Computed values

aqueous cleavage of the Si-C bond of Si(OH)3-C≡CH (a cluster model of a low-k film, as made or after a plasma) by F⁻, 3 additional explicit H₂O, etchant at 1 mol L⁻¹, associative reaction path | ωB97M-V/SMD//B3LYP-D4 (remark: this method missed its lab check) | ΔE_elec of the product complex vs. separated reactants -94.9 kJ/mol
aqueous cleavage of the Si-H bond of Si-H on the dimer of a nine-atom cage cut from Si(100) and capped with H (a cluster model of silicon) by F⁻, 3 additional explicit H₂O, etchant at 1 mol L⁻¹, associative reaction path | ωB97M-V/SMD//B3LYP-D4 (remark: this method missed its lab check) | ΔE_elec of the product complex vs. separated reactants -52.3 kJ/mol
H3O⁺-assisted cleavage of the Si–N bond by HF in water for the Si(NH2)3-N(CH3)SiH3 cluster model of SiCN, extra explicit H2O: 3, etchant: 1 mol/L, preassociated, mechanism: associative | ωB97M-V/SMD//B3LYP-D4 (remark: this method missed its lab check) | ΔE_elec of the product complex vs. separated reactants -301.0 kJ/mol
H3PO4 attack on a Si(OSiH3)F2-OSiH3 cluster representing SiO2 with Si–O bond rupture in aqueous medium, 3 additional explicit H₂O, etchant at 1 mol L⁻¹, associative reaction path | ωB97M-V/SMD//B3LYP-D4 (remark: this method missed its lab check) | ΔE_elec of the product complex vs. separated reactants -24.1 kJ/mol
H2SO4 attack on an In(OH)2(H2O)-PH2 cluster representing InP with In–P bond rupture in aqueous medium, reactants plus 3 explicit H2O, preformed etchant complex conc. 1 M, incoming group attaches to the metal first | ωB97M-V/SMD//B3LYP-D4 (remark: this method missed its lab check; includes the metal's uptake of water; the metal may hold too few waters) | ΔE_elec of the product complex vs. separated reactants -141.1 kJ/mol
aqueous cleavage of the Si-F bond of Si(OSiH3)3-F (a cluster model of fluorinated SiO2) by water (helped by F⁻), 3 additional explicit H₂O, etchant at 1 mol L⁻¹, associative reaction path | ωB97M-V/SMD//B3LYP-D4 (remark: this method missed its lab check) | ΔE_elec of the product complex vs. separated reactants -42.6 kJ/mol
aqueous cleavage of the Si-O bond of Si(OH)3-OAl(OH)3⁻ (a cluster model of a silicate of Al) by HF, 3 additional explicit H₂O, etchant at 1 mol L⁻¹, associative reaction path | ωB97M-V/SMD//B3LYP-D4 (remark: this method missed its lab check; includes the metal's uptake of water; the metal may hold too few waters; forms with a further bridge, which can be much lower, were left out) | ΔE_elec of the product complex vs. separated reactants -63.5 kJ/mol
the aqueous cleavage of the Si-N bond of Si(OSiH3)3-NHSiH3 (a cluster model of silicon oxynitride) by water (helped by H3PO4), 3 further explicit waters, etchant at 1 mol/L, associative path | ωB97M-V/SMD//B3LYP-D4 (remark: this method missed its lab check) | ΔE_elec of the product complex vs. separated reactants -89.6 kJ/mol
Si–N bond cleavage in the silicon oxynitride cluster model Si(OSiH3)3-NHSiH3 by HF in aqueous solution, 3 additional explicit H₂O, etchant at 1 mol L⁻¹, associative reaction path | ωB97M-V/SMD//B3LYP-D4 (remark: this method missed its lab check) | ΔE_elec of the product complex vs. separated reactants -88.7 kJ/mol
Si–O bond-breaking reaction of HF with the hafnium silicate cluster Si(OH)3-OHf(OH)3 in water, 3 additional explicit H₂O, etchant at 1 mol L⁻¹, associative reaction path | ωB97M-V/SMD//B3LYP-D4 (remark: this method missed its lab check; includes the metal's uptake of water; the metal may hold too few waters; forms with a further bridge, which can be much lower, were left out) | ΔE_elec of the product complex vs. separated reactants -113.0 kJ/mol
the aqueous cleavage of the Si-N bond of Si(NH2)3-NH2 (a cluster model of silicon nitride) by NH2O⁻, 3 further explicit waters, etchant at 1 mol/L, associative path | ωB97M-V/SMD//B3LYP-D4 (remark: this method missed its lab check) | ΔE_elec of the product complex vs. separated reactants -84.4 kJ/mol
H3O⁺-assisted cleavage of the Si–O bond by H3PO4 in water for the Si(OSiH3)2F-OSiH3 cluster model of SiO2, extra explicit H2O: 3, etchant: 1 mol/L, preassociated, mechanism: associative | ωB97M-V/SMD//B3LYP-D4 (remark: this method missed its lab check) | ΔE_elec of the product complex vs. separated reactants -30.7 kJ/mol
HF2⁻-induced splitting of Si(GeH3)(OH)2-GeH3 (SiGe model cluster) at its Si–Ge bond under aqueous conditions, 3 additional explicit H₂O, etchant at 1 mol L⁻¹, associative reaction path | ωB97M-V/SMD//B3LYP-D4 (remark: this method missed its lab check) | ΔE_elec of the product complex vs. separated reactants -154.8 kJ/mol
aqueous cleavage of the Si-O bond of Si(OH)2-O in the ring Si(OH)2O(SiH2O)4 (a cluster model of SiO2) by H3PO4, 3 additional explicit H₂O, etchant at 1 mol L⁻¹, associative reaction path | ωB97M-V/SMD//B3LYP-D4 (remark: this method missed its lab check) | ΔE_elec of the product complex vs. separated reactants -52.8 kJ/mol
the aqueous cleavage of the Si-C bond of SiF3-CH3 (a cluster model of a low-k organosilicate) by HF2⁻, 3 further explicit waters, etchant at 1 mol/L, associative path | ωB97M-V/SMD//B3LYP-D4 (remark: this method missed its lab check) | ΔE_elec of the product complex vs. separated reactants -148.7 kJ/mol
water attack in the aqueous phase that breaks the Si–Si bond of SiHF-Si on a (100)-type edge of a ten-atom silicon cage passivated with hydrogen, in neat water with 3 additional explicit waters, associative route | ωB97M-V/SMD//B3LYP-D4 (remark: this method missed its lab check) | ΔE_elec of the product complex vs. separated reactants -103.7 kJ/mol
the aqueous cleavage of the Si-O bond of Si(OSiH3)2F-OSiH3 (a cluster model of SiO2) by HF with acetic acid, 3 further explicit waters, etchant at 1 mol/L, its parts already together, associative path | ωB97M-V/SMD//B3LYP-D4 (remark: this method missed its lab check) | ΔE_elec of the product complex vs. separated reactants -40.6 kJ/mol
aqueous cleavage of the Si-N bond of Si(OH)3-NH2 (a cluster model of silicon nitride) by water (helped by NH4⁺), 3 additional explicit H₂O, etchant at 1 mol L⁻¹, associative reaction path | ωB97M-V/SMD//B3LYP-D4 (remark: this method missed its lab check) | ΔE_elec of the product complex vs. separated reactants -97.9 kJ/mol
aqueous cleavage of the B-N bond of B(OH)2-NHBH2 (a cluster model of boron nitride) by water (helped by H3PO4), 3 additional explicit H₂O, etchant at 1 mol L⁻¹, associative reaction path | ωB97M-V/SMD//B3LYP-D4 (remark: this method missed its lab check) | ΔE_elec of the product complex vs. separated reactants -64.8 kJ/mol
breaking of the silicon-silicon bond in Si(SiH3)(OH)F-SiH3 (a molecular model of silicon) by the OH⁻ ion in water, 3 additional explicit H₂O, etchant at 1 mol L⁻¹, associative reaction path | ωB97M-V/SMD//B3LYP-D4 (remark: this method missed its lab check) | ΔE_elec of the product complex vs. separated reactants -200.3 kJ/mol
OH⁻-induced rupture of the Si–H bond of SiH3-H in aqueous media, 3 additional explicit H₂O, etchant at 1 mol L⁻¹, associative reaction path | ωB97M-V/SMD//B3LYP-D4 (remark: this method missed its lab check) | ΔE_elec of the product complex vs. separated reactants -94.4 kJ/mol
the aqueous cleavage of the Si-Ge bond of Si(OH)3-GeH3 (a cluster model of SiGe) by OH⁻, 3 further explicit waters, etchant at 1 mol/L, associative path | ωB97M-V/SMD//B3LYP-D4 (remark: this method missed its lab check) | ΔE_elec of the product complex vs. separated reactants -170.7 kJ/mol
the aqueous oxidation of the Ge-Si bond of Ge(SiH3)F2-SiH3 (a cluster model of SiGe) by H2O2, 3 further explicit waters, etchant at 1 mol/L, multistep oxidation | ωB97M-V/SMD//B3LYP-D4 (remark: this method missed its lab check; a structure keeps a stray imaginary mode) | ΔE_elec of the product complex vs. separated reactants -495.4 kJ/mol
aqueous HF + HCl etch step that breaks the Si-O bond of the SiO2 model cluster Si(OSiH3)2F-OSiH3, extra explicit H2O: 3, etchant: 1 mol/L, preassociated, mechanism: associative | ωB97M-V/SMD//B3LYP-D4 (remark: this method missed its lab check) | ΔE_elec of the product complex vs. separated reactants -45.9 kJ/mol
aqueous cleavage of the Si-Si bond of Si(NH2)3-SiH3 (a cluster model of silicon-rich nitride) by HF, 3 additional explicit H₂O, etchant at 1 mol L⁻¹, associative reaction path | ωB97M-V/SMD//B3LYP-D4 (remark: this method missed its lab check) | ΔE_elec of the product complex vs. separated reactants -223.9 kJ/mol
the aqueous cleavage of the Si-N bond of Si(NH2)F2-N(SiH3)2 (a cluster model of silicon nitride) by water (helped by H3PO4), 3 further explicit waters, etchant at 1 mol/L, associative path | ωB97M-V/SMD//B3LYP-D4 (remark: this method missed its lab check) | ΔE_elec of the product complex vs. separated reactants -113.8 kJ/mol
HF2⁻-induced splitting of GeCl(OH)2-OGeH3 (GeO2 model cluster) at its Ge–O bond under aqueous conditions, 3 additional explicit H₂O, etchant at 1 mol L⁻¹, associative reaction path | ωB97M-V/SMD//B3LYP-D4 (remark: this method missed its lab check) | ΔE_elec of the product complex vs. separated reactants -91.6 kJ/mol
aqueous cleavage of the Si-O bond of Si(OH)3-OPO(OH)2 (a cluster model of phosphosilicate glass) by water (helped by H3PO4), 3 additional explicit H₂O, etchant at 1 mol L⁻¹, associative reaction path | ωB97M-V/SMD//B3LYP-D4 (remark: this method missed its lab check) | ΔE_elec of the product complex vs. separated reactants -71.1 kJ/mol
Si–O bond cleavage in Si(OH)3-OAs(OH)2 (a cluster model of As-doped oxide) by HF2⁻ in aqueous solution, 3 additional explicit H₂O, etchant at 1 mol L⁻¹, associative reaction path | ωB97M-V/SMD//B3LYP-D4 (remark: this method missed its lab check) | ΔE_elec of the product complex vs. separated reactants -78.3 kJ/mol
the aqueous cleavage of the Ge-O bond of GeCl3-OGeH3 (a cluster model of GeO2) by HCl, 3 further explicit waters, etchant at 1 mol/L, its parts already together, associative path | ωB97M-V/SMD//B3LYP-D4 (remark: this method missed its lab check) | ΔE_elec of the product complex vs. separated reactants -28.0 kJ/mol
HCl attack on a MoO2(OH)-OMoO2OH cluster representing MoO3 with Mo–O bond rupture in aqueous medium, reactants plus 3 explicit H2O, preformed etchant complex conc. 1 M, incoming group attaches to the metal first | ωB97M-V/SMD//B3LYP-D4 (remark: this method missed its lab check; includes the metal's uptake of water; the metal may hold too few waters; forms with a further bridge, which can be much lower, were left out) | ΔE_elec of the product complex vs. separated reactants -49.3 kJ/mol
NH3-promoted Si–N hydrolysis of the silicon nitride model cluster Si(NHSiH3)2F-NHSiH3 in water, 3 additional explicit H₂O, etchant at 1 mol L⁻¹, associative reaction path | ωB97M-V/SMD//B3LYP-D4 (remark: this method missed its lab check) | ΔE_elec of the product complex vs. separated reactants -66.6 kJ/mol